Simulation summary

r²SCAN predicts that Cu3NiY2Ge4 in P-4m2, #115 has a mean atomic volume of 16.6 Å³ per atom.
r2SCAN+rVV10 gives C10H16Cl2Si2 in P21/c a mean atomic volume of 10.9 Å³ per atom.
r2SCAN+rVV10 gives Cs2MnHfSe4 in Fddd a mean atomic volume of 35.6 Å³ per atom.
r²SCAN gives Ni3Fe3Si2 in Pmmm, #47 a mean atomic volume of 11.0 Å³ per atom.
r²SCAN predicts that Pd4Sc2GeSi in Amm2, #38 has a mean atomic volume of 16.2 Å³ per atom.
r²SCAN predicts that CuSrBaGe2Si in Fmmm, #69 has a mean atomic volume of 24.9 Å³ per atom.
r2SCAN+U gives PtNiAgO4 in Imma, #74 a mean atomic volume of 11.9 Å³ per atom.
r2SCAN+rVV10 gives SnPaLiS4 in Imma, #74 a mean atomic volume of 25.9 Å³ per atom.
r²SCAN predicts that MgCdO2 in I-42d has a mean atomic volume of 13.8 Å³ per atom.
r²SCAN predicts that Pd5CdAs in P4/mmm has a mean atomic volume of 16.1 Å³ per atom.
r2SCAN+U gives Ni2MgTeO6 in P2_1/c, #14 a mean atomic volume of 10.4 Å³ per atom.
r²SCAN predicts that Ga5Pt2Sr in Immm, #71 has a mean atomic volume of 18.9 Å³ per atom.